Formula  Case  Theory  Remark  Result
anatase cell of 8 TiO2 units in which lead replaces 2 of the titanium atoms and 2 oxygen atoms are missing  lowest-energy config. found, stress = 0, SG P-1, ideal anatase axes, a ≤ b, single domain, const. strain, T = 0 K  DFT-PBEsol  the same calculation in r2SCAN+rVV10 missed its lab check; the anatase cell is probably only metastable  isotropic average of the static dielectric tensor 18.7; static k-value in the a direction 18.6; static ε_r along b 15.3; c-axis static dielectric constant 22.3
anatase cell of 12 TiO2 units in which aluminum replaces 4 of the titanium atoms and 2 oxygen atoms are missing  lowest-energy config. found, stress = 0, SG C2/c, ideal anatase axes, a ≤ b, single domain, const. strain, T = 0 K  DFT (LDA)  the same calculation in r2SCAN+rVV10 missed its lab check  isotropic average of the static dielectric tensor 15.8; static k-value in the a direction 15.2; static ε_r along b 16.6; c-axis static dielectric constant 15.7
Hf0.5Zr0.5O2 in the tetragonal P42/nmc structure with Cr replacing 6.25% of the cations, charge-balanced by vacancies on 1.56% of the O sites  fully relaxed Hf15Zr15Cr2O63 supercell, one special quasi-random structure  DFT (LDA)  the same calculation in r2SCAN+rVV10 missed its lab check; the tetragonal cell is distorted, and is tetragonal only on average  average clamped static dielectric constant 35.2; minimum principal value of the static relative permittivity tensor at fixed strain 20.8; intermediate principal value of the clamped static dielectric tensor 41.4; maximum principal value of the clamped static dielectric tensor (constant strain) 43.2
polar orthorhombic (Pca21) HfO2 with N on 3.12% of the anion sites and compensating vacancies on 1.56% of the O sites  (111) film at -2% biaxial strain, Hf32O61N2 cell  DFT (LDA)  not checked against measurements  average clamped static dielectric constant 20.3; static dielectric constant perpendicular to the film plane at constant strain 21.5; ε_∞ (mean) 5.26; static dielectric tensor component ε_11 at fixed strain, with 1 along the long axis a 18.3; static dielectric constant along b at fixed strain 21.5; static dielectric constant parallel to the polarization axis c at constant strain 21.1